Crystal, Space group, Case, Functional, Remark, Result
MnCu₂Zn, P4/mmm, -1% biaxial strain parallel to (001), r2SCAN, -, net magnetic moment μ 0.00 μB/atom
BaYCu₂Ga₂, P3̄m1, -2.4% axial strain in the [11̄00] direction, r2SCAN, -, volume per atom 22.6 Å³ per atom
HfZrTaS₆, -, two-dimensional (2D) nanosheet, r2SCAN-L, doubtful, WF 5.19 eV
RhPd₃, Pmmn, -, LDA, doubtful: it includes the strain energy of another functional's geometry, heat of formation 0.13 eV per atom